{"formula": "UAs2", "sg": "Pnma", "case": "+3.6% biaxial strain in the (100) plane", "xc": "r2SCAN+SOC", "magnetic moment [μB per atom]": 0.6}
{"formula": "MnRu2PtNi4", "sg": "P4/mmm", "case": "on the lattice of MnCo2PtNi4", "xc": "GGA-PBEsol", "magnetic moment [μB per atom]": 0.2}